Simulation summary

free-standing (011) slab of polar orthorhombic (Pca21) Hf0.5Zr0.5O2 with 8 cation layers, 1 × (H⁺ attached to the negative side, Cl⁻ to the positive side) per 37 Å² cell, Hf and Zr occupying alternate planes, polar along c
functional: PBEsol on r2SCAN+rVV10 geometries
remark: not checked against measurements
E_surf (mean of both faces, relative to the crystal and free HCl at 0 K): 1.01 J m-2
energy with respect to the bulk monoclinic (P21/c) phase and isolated HCl at 0 K: 351.2 meV per cation
E_rel of the parent crystal (reference: bulk monoclinic P21/c): 55.2 meV per cation

In-doped wurtzite GaN with In on 41.7% of cation sites, zero stress, one Ga28In20N48 special quasirandom structure (SQS), single-domain
functional: r2SCAN+rVV10
clamped-ion piezoelectric coefficient e33: -0.84 C/m²
relaxed-ion minus clamped-ion piezoelectric constant e33: 1.86 C/m²
clamped-ion elastic stiffness constant c33: 391 GPa

gas-phase reaction [Sc(NH2)3]2 → 2 Sc(NH2)3
functional: a collision-limit estimate on r2SCAN-D4//PBE0-D3(BJ)
remark: not checked against measurements
log₁₀ of the upper-bound high-pressure-limit rate coefficient in s⁻¹ at 200 °C: -9.2
log₁₀ of the upper-bound high-pressure-limit rate coefficient in s⁻¹ at 300 °C: -4.4
log₁₀ of the upper-bound high-pressure-limit rate coefficient in s⁻¹ at 400 °C: -1.0

transition state for Si(CH3)3(OCH3) + cyclo[NHSiH2NHSiH2] → Si(CH3)3(NHSiH2NHSiH2OCH3) in the gas phase, singlet path; second reactant: a molecular model of a silazane ring of two Si; surface modeled: silicon nitride
functional: ωB97X-D3(BJ)
r(Si–O) for the bond being broken: 1.92 Å
breaking-bond Si-O MBO: 0.54
r(Si–N) for the bond being broken: 1.99 Å
breaking-bond Si-N MBO: 0.63
Si-N distance (forming bond): 1.98 Å
Mayer bond index for the forming Si-N bond: 0.68

amorphous HfO2 with 6.7 OH per nm², reaction Ru(chd)(CO)3 → Ru(chd)(CO)2* + CO (Ru(chd)(CO)3 = tricarbonyl(1,3-cyclohexadiene)ruthenium), 1.19 nm² cell
functional: rev-vdW-DF2//r2SCAN+rVV10
remark: r2SCAN+rVV10 missed its lab check on barriers; one patch of a glass that a learned potential made
energy barrier with respect to the adsorbed state: 1.44 eV
apparent activation energy relative to the separated reactants: 0.60 eV

hydrogenated amorphous silicon carbon nitride (SiCN:H) with 21 at.% H (model composition Si46N32C26H28), reaction Si-C + NH3 → Si-NH2 + H-C of one molecule with one Si-C bond, on average for 3 bonds taken as representative
functional: PBE0-D3(BJ) on r2SCAN+rVV10 geometries
remark: barely checked against measurements; the glass is a bond-switching model; this glass's gap and easiest reactions may be those of defects; probably about 0.2 eV too low, to judge by coupled cluster on molecules; many such bonds gave no path; at some sites a higher saddle may lie on the way; at some sites it includes the molecule's move from another atom, where it may react more easily
energy barrier relative to the most stable pre-reaction complex at the bond: 1.68 eV

amorphous SiO2 surface with an OH density of 4.1 nm⁻², isopropoxodimethylaluminium adsorbed on a full inhibitor layer of bis(dimethylamino)dimethylsilane (bound by SiMe2(NMe2)2 + H* → SiC4H12N* + C2H7N; 2.1 per nm²), 1.45 nm² surface unit cell
functional: rev-vdW-DF2//r2SCAN+rVV10
remark: not checked against measurements; one patch of a glass that a learned potential made; the slab has a lower form
molecular adsorption energy, E(surface + molecule) − E(surface) − E(molecule): -1.24 eV

HCHO adsorbed on Ni(111)
functional: detailed balance with unit sticking on optB88-vdW//rev-vdW-DF2
remark: the same calculation in rev-vdW-DF2 missed its lab check on binding energies
log10 of the desorption rate constant in s⁻¹ at 200 °C: 7.0
log10 of the desorption rate constant in s⁻¹ at 300 °C: 8.7
log10 of the desorption rate constant in s⁻¹ at 400 °C: 9.9

Sc-doped wurtzite GaN with Sc on 20.8% of cation sites, zero external stress, random alloy modelled by one Ga38Sc10N48 SQS
functional: r2SCAN+rVV10
remark: not checked against measurements
kt²: 5.3 %

MoSi2(10-11) surface reaction Si3H8* → SiH3SiHSiH3* + H* (hexagonal crystal structure, Si-terminated slab)
functional: r2SCAN+rVV10//rev-vdW-DF2
remark: the same calculation in rev-vdW-DF2 missed its lab check; the saddle is mainly another motion than the bond's breaking
intrinsic activation energy of the surface step, from the adsorbed reactant: 0.20 eV
TS energy vs. gas-phase reactant: -0.29 eV

amorphous Ta2O5 surface with an OH density of 4.7 nm⁻², reaction HfCp2Me2 → Hf(C5H5)2Me* + Me* (HfCp2Me2 = bis(cyclopentadienyl)dimethylhafnium), 1.27 nm² surface unit cell
functional: ωB97M-V//r2SCAN+rVV10
remark: r2SCAN+rVV10 missed its lab check on barriers; one patch of a glass that a learned potential made; the slab has a lower form
energy barrier with respect to the adsorbed state: 0.84 eV
apparent activation energy relative to the separated reactants: -0.64 eV

amorphous indium-gallium oxide (1:1 In:Ga), In atom (neighbours O at 2.12, 2.14, 2.22, 2.24, 2.31 and 2.44 Å; nearest metal In at 3.10 Å; 4.93 Å from the defect) at an O vacancy (charge +1; the missing O was bonded to 1 In and 2 Ga; nearest metals Ga at 1.7 Å, Ga at 1.7 Å, In at 2.6 Å, In at 3.6 Å and In at 3.9 Å)
functional: LAK on r2SCAN geometries
remark: not checked against measurements; a learned potential made the glass; the isotropic part lacks core polarization; this form is never the stable one in HSE06
A_iso(¹¹⁵In): 120 MHz
¹¹⁵In hyperfine coupling tensor principal component (smallest in magnitude): 118 MHz
intermediate-magnitude principal value of the ¹¹⁵In hyperfine tensor: 118 MHz
principal ¹¹⁵In hyperfine coupling constant of greatest magnitude: 125 MHz